Calculated properties

[r2SCAN+rVV10] C6H6CdN10O2S in P-1, No. 2: electron mass within layers = 5.5 m_e, electron density of states mass = 7.9 m_e, effective density of conduction states at 300 K = 5.6e+20 per cm³, distance to the next conduction band = 0.13 eV, hole mass = 10 m_e, hole mass within layers = 13 m_e
[r2SCAN+U+rVV10] HgV2Cl4 in C2/m, No. 12: electron mass within layers = 3.9 m_e, electron density of states mass = 8.4 m_e, effective density of conduction states at 300 K = 6.1e+20 per cm³, distance to the next conduction band of its spin = 0.01 eV, hole mass = 0.82 m_e, hole mass within layers = 0.55 m_e
[r2SCAN+U+rVV10] MgNiCo5O12 in P1: electron mass within layers = 14 m_e, electron density of states mass = 13 m_e, effective density of conduction states at 300 K = 1.2e+21 per cm³, distance to the next conduction band of its spin = 0.07 eV, hole mass = 9.1 m_e, hole mass within layers = 6.4 m_e
[r2SCAN+rVV10] ScAlCl6 in C2, No. 5: electron mass within layers = 4.5 m_e, electron density of states mass = 11 m_e, effective density of conduction states at 300 K = 8.8e+20 per cm³, distance to the next conduction band = 0.11 eV, hole mass = 2.4 m_e, hole mass within layers = 3.9 m_e